DFT results

a-InGaZnO4 (cooling rate 3 K/ps), Ga atom (bonded to 4 O; 3.60 Å from the defect) at an O vacancy holding one H (charge -1; as H on metal; the missing O was bonded to 2 Ga and 1 Zn; nearest metals Zn at 1.4 Å, Ga at 1.4 Å, Ga at 2.0 Å, Zn at 3.4 Å and Zn at 3.7 Å); LAK on r2SCAN geometries (remark: such values missed their lab check; a learned potential made the glass; it may ionize in a larger cell; metals trap two of the electrons, and in HSE06 such forms are almost never as stable as charge +1); quadrupole coupling C_Q of ⁷¹Ga: 30.2 MHz